Calculated properties

Within DFT-PBEsol, monoclinic Mg4CuIn(010) in C2/c, monoclinic (slab thickness = 12.4 Å) is found to have a calculated energy gap of 0.00 eV.
Substitutional Pb on the Sr site (Pb_Sr) in trigonal SrAg2S2 in P-3m1, trigonal (1 out of 9) was studied in DFT-HSE06, where its calculated maximum gap around the Fermi energy equals 2.072 eV and its calculated gap between the highest occupied and lowest unoccupied levels equals 2.072 eV.
A neutral Ta monovacancy (V_Ta) (site 3 of 3) in tetragonal Ta3Mo2Cr3N4 in P4mm, tetragonal (relative to the pure elements, supercell of 48 atoms) was studied in DFT-PBEsol, where its formation energy equals 3.65 eV.
Substitutional Pt on the Ir site (Pt_Ir) in tetragonal IrO2 in P4_2/mnm, tetragonal (1 out of 8) was studied in DFT (LDA), where its density of states within about 0.4 eV of the Fermi energy equals 0.471 states/eV per atom.
orthorhombic GdCuO3 in Pnma, orthorhombic was studied in DFT-r2SCAN, where its magnetization M equals 1.40 μB per atom.
Within r2SCAN+SOC, orthorhombic SrCaAg3(010) in Cmcm, orthorhombic (slab thickness = 13.9 Å) (remark: doubtful: it includes the strain energy of another functional's geometry) is found to have an E_surf of 0.56 J/m².
Within TPSS, monoclinic NaLiRu2O6 in C2, monoclinic (remark: doubtful: it includes the strain energy of another functional's geometry) is found to have a formation energy referenced to the C2/m phases of LiRuO3 and NaRuO3 of 21.75 meV/atom.
Within DFT-PBEsol, monoclinic MnSe2O5(001) in C2/c, monoclinic (slab thickness = 7.6 Å) is found to have a largest single-site spin moment (m_max) of 4.216 μ_B.
Within DFT (LDA), substitutional Zn on the In site (Zn_In) in rhombohedral Sc2InC in R-3m, rhombohedral (1 out of 7) is found to have a density of states within about 0.4 eV of the Fermi energy of 0.588 states/eV per atom.
Within DFT-r2SCAN, tetragonal MoSn5(100) in I4/mcm, tetragonal (slab thickness = 7.1 Å) is found to have an average nearest-neighbor distance ⟨d_NN⟩ of 2.825 Å, a slab thickness between the outermost nuclei of 6.018 Å and a minimum distance between any two atoms of 2.803 Å.
Within DFT-r2SCAN, monoclinic Pb3SeTe2(010) in C2/c, monoclinic (slab thickness = 20.2 Å) is found to have an electron affinity χ of 3.98 eV.
Sn substituting for Ga (next to 6 Mg and 3 Sc) in MgScGa in P31m (1 in 9) was studied in DFT-r2SCAN, where its lattice constant a equals 7.023 Å, its c-axis lattice parameter equals 4.265 Å, its average distance from the impurity site to the 9 nearest atoms equals 2.907 Å and its lattice volume change on a per-atom basis equals 1.792 %.